[DFT (PBE)] ordered Sc₀.₈In₀.₂N (space group R3̄m, no. 166), +0.8% biaxial strain in the (0001) plane: out-of-plane strain ε⊥ for the (0001) orientation = -0.368 %
[DFT (r2SCAN)] Sc₄Al₃N₇ (space group R3̄m, no. 166), -1.5% biaxial strain in the (0001) plane: out-of-plane strain ε⊥ for the (0001) orientation = 0.529 %
[DFT (PBEsol)] SrZrPt₂Bi₂ (space group R3m, no. 160), +0.75% biaxial strain in the (0001) plane: out-of-plane strain ε⊥ for the (0001) orientation = -0.891 %
[r²SCAN+D3(BJ)] TaMo₃S₈ (space group P6̄m2, no. 187), -1% biaxial strain in the (0001) plane: out-of-plane strain ε⊥ for the (0001) orientation = 0.325 %
[DFT-LDA] Y₂Ni₂SiTe (space group R3m, no. 160), -1% biaxial strain in the (0001) plane: out-of-plane strain ε⊥ for the (0001) orientation = 1.110 %
[PBE+D3(BJ)] ordered MoSe₁.₅Te₀.₅ (space group P3m1, no. 156), +2.4% biaxial strain in the (0001) plane: out-of-plane strain ε⊥ for the (0001) orientation = -0.990 %
[DFT (PBE)] Zn₇Se₂Te₅ (space group R3m, no. 160), -2.4% biaxial strain in the (0001) plane: out-of-plane strain ε⊥ for the (0001) orientation = 1.440 %
[DFT (PBEsol)] InCu3O2 (space group R-3m), +2.4% biaxial strain in the (0001) plane: out-of-plane strain ε⊥ for the (0001) orientation = -3.097 %
[DFT (r2SCAN)] TaNb3V2N6 (space group P3m1), -0.75% biaxial strain in the (0001) plane: out-of-plane strain ε⊥ for the (0001) orientation = 0.257 %
[DFT (PBEsol)] Co₂NiSi₆ (space group P3̄m1, no. 164), -3.6% biaxial strain in the (0001) plane: out-of-plane strain ε⊥ for the (0001) orientation = 3.956 %
[DFT (PBEsol)] ordered In₁.₅Ga₀.₅O₃ (space group R3, no. 146), +2% biaxial strain in the (0001) plane: out-of-plane strain ε⊥ for the (0001) orientation = -1.916 %
[DFT (r2SCAN)] TaW2MoN4 (space group P-3m1), -1.6% biaxial strain in the (0001) plane: out-of-plane strain ε⊥ for the (0001) orientation = 0.933 %
[DFT (PBE)] δ-molybdenum mononitride (space group P6₃mc, no. 186), -0.5% biaxial strain in the (0001) plane: out-of-plane strain ε⊥ for the (0001) orientation = 0.296 %
[DFT (PBEsol)] MgGeN₂ (magnesium germanium nitride) (space group P3m1, no. 156), +1% biaxial strain in the (0001) plane: out-of-plane strain ε⊥ for the (0001) orientation = -0.488 %
[DFT (PBE)] CaTiCo₁₀ (space group P6/mmm, no. 191), -4.5% biaxial strain in the (0001) plane (remark: doubtful): out-of-plane strain ε⊥ for the (0001) orientation = 3.009 %
[DFT (PBE)] Ge₂SiC (space group P3m1, no. 156), +3% biaxial strain in the (0001) plane: out-of-plane strain ε⊥ for the (0001) orientation = -0.869 %
[PBE+D3(BJ)] CdI2-type hafnium disulfide, -3% biaxial strain in the (0001) plane: out-of-plane strain ε⊥ for the (0001) orientation = 1.009 %
[DFT (PBEsol)] ordered InSb₀.₂₅As₀.₇₅ (space group P3m1, no. 156), +0.8% biaxial strain in the (0001) plane: out-of-plane strain ε⊥ for the (0001) orientation = -0.499 %
[DFT (PBEsol)] Cr₂WMoN₄ (space group P3m1, no. 156), -2.4% biaxial strain in the (0001) plane (remark: doubtful): out-of-plane strain ε⊥ for the (0001) orientation = 1.334 %
[DFT (PBE)] MgSnN₂ (magnesium tin nitride) (space group P3m1, no. 156), -2% biaxial strain in the (0001) plane: out-of-plane strain ε⊥ for the (0001) orientation = 1.255 %
[DFT (PBEsol)] ordered Si₀.₅Ge₀.₁₂₅Sn₀.₃₇₅ (space group R3m, no. 160), +1.6% biaxial strain in the (0001) plane: out-of-plane strain ε⊥ for the (0001) orientation = -0.799 %
[DFT (PBEsol)] PbCaTi₂O₆ (space group R3m, no. 160), -2% biaxial strain in the (0001) plane: out-of-plane strain ε⊥ for the (0001) orientation = 1.492 %
[DFT (PBEsol)] ScIn₂AlO₆ (space group R3, no. 146), +2.4% biaxial strain in the (0001) plane: out-of-plane strain ε⊥ for the (0001) orientation = -2.078 %
[rVV10] CdSiSeTe₂ (space group R3m, no. 160), -1.2% biaxial strain in the (0001) plane: out-of-plane strain ε⊥ for the (0001) orientation = 0.988 %
[DFT-LDA] YSc₂In₂N₅ (space group R3m, no. 160), +1.6% biaxial strain in the (0001) plane: out-of-plane strain ε⊥ for the (0001) orientation = -0.913 %
[DFT (PBE)] TaSi5C6 (space group P3m1), +1% biaxial strain in the (0001) plane: out-of-plane strain ε⊥ for the (0001) orientation = -0.311 %
[DFT (r2SCAN)] Zn₄SSe₂Te (space group P3m1, no. 156), +0.8% biaxial strain in the (0001) plane: out-of-plane strain ε⊥ for the (0001) orientation = -0.449 %
[DFT (r2SCAN)] ordered W₀.₅Mo₀.₅N (space group P3m1, no. 156), +1% biaxial strain in the (0001) plane: out-of-plane strain ε⊥ for the (0001) orientation = -0.561 %
[DFT (r2SCAN)] Al₄Zr₂C₅ (space group R3̄m, no. 166), +0.75% biaxial strain in the (0001) plane: out-of-plane strain ε⊥ for the (0001) orientation = -0.295 %
[rev-vdW-DF2] Cd₂PI (space group P3m1, no. 156), -0.8% biaxial strain in the (0001) plane: out-of-plane strain ε⊥ for the (0001) orientation = 0.426 %
[DFT (PBE)] ordered Sn₀.₅Si₀.₅O₂ (space group P6₃, no. 173), -3% biaxial strain in the (0001) plane: out-of-plane strain ε⊥ for the (0001) orientation = 1.190 %
[DFT (PBEsol)] Cu₅FeSe₆ (space group P3m1, no. 156), +3% biaxial strain in the (0001) plane: out-of-plane strain ε⊥ for the (0001) orientation = -2.088 %